Simulation summary

Q: What does r2SCAN give for half-Heusler ZrNiGe (space group F-43m)?
A: The ρ_calc is 7.36 g cm⁻³, the energy relative to competing phases is -96 meV/atom and the cohesive energy (E_coh) is 5.60 eV per atom.

Q: What does r2SCAN+rVV10 give for CdBe2S3 (space group Cmc21)?
A: The ρ_calc is 3.65 g cm⁻³, the energy relative to competing phases is 22 meV/atom and the cohesive energy (E_coh) is 4.12 eV per atom.